DFT results

With DFT (r2SCAN), we obtain for the neutral V_Hg defect (site 1 of 2) in HgZn2S3 (No. 146) (24-atom cell, from the pure elements) a formation enthalpy of 2.9 eV.
With DFT (r2SCAN), we obtain for a LaNi2Ga(10-10) slab (No. 166) (12.0 Å film) a workfunction of 3.6 eV.
Calculations on Y2ScAu2 (P4/mbm) with PET-OMAD-S (machine-learned potential) (remark: without LO-TO splitting) yield a highest optical phonon frequency at Γ of 167 cm^-1.
Calculations on the neutral V_Rh defect (9-fold site) in HfRhSn (No. 190) (36-atom cell, from the pure elements) with DFT (r2SCAN) yield a formation enthalpy of 2.1 eV.
Calculations on the Zr_Al defect (site 1 of 2) in D022 NbAl3 (1 in 27) with hybrid DFT (HSE06) yield a substitutional energy of 1.1 eV.
Calculations on a Se(111) slab (No. 221) (12.9 Å film) with hybrid DFT (HSE06) (remark: doubtful) yield a density of states within about 0.2 eV of the Fermi energy of 0.368 states/eV per atom.
Calculations on a film, in (010) orientation, of Y6N5F (about 10 Å thick ({110} on the underlying cubic axes)) with rev-vdW-DF2 yield a density of states within about 0.2 eV of the Fermi energy of 0.268 states/eV per atom.
With HISS, we obtain for the In_Zn defect (site 1 of 3) in Cd5Zn3Se6Te2 (No. 160) (1 in 9) a calculated E_gap (HOMO-LUMO) of 0.000 eV.
With DFT (PBEsol), we obtain for TaRhGe (No. 62) a ΔEf of -0.6 eV per atom.
With DFT (PBEsol), we obtain for Sc19SbGe12 (No. 149) a density of states within about 0.4 eV of the Fermi energy of 0.680 states/eV per atom.
Calculations on the neutral V_Sb defect in Ni2SnSb (No. 187) (32-atom cell, from the pure elements) with DFT (r2SCAN) yield a formation enthalpy of 2.7 eV.
Calculations on the neutral V_In defect in HgIn2S4 (No. 141) (28-atom cell) with r2SCAN-L yield a net spin magnetisation per cell of 3 μB and a maximum local spin moment of 0.313 μB.
With MACE-MPA-0 (machine-learned potential), we obtain for a neutral Te interstitial in BaSn2Te3 (Pmc21) (24-atom cell, from the pure elements) a formation enthalpy of 1.1 eV.
Calculations on the Mg_Ge defect in LT-TiPtGe (1 in 8) with r2SCAN+rVV10 yield a net spin magnetisation per cell of 2 μB and a maximum local spin moment of 0.617 μB.
Calculations on Au substituting for Co in CoSn2 (I4/mcm) (1 in 8) with DFT-LDA (remark: doubtful: it includes the strain energy of another functional's geometry) yield a substitutional energy of 0.6 eV.
With DFT (PBEsol), we obtain for a La4YCu5(110) slab (No. 123) (10.0 Å film) a surface energy γ of 0.9 J m-2.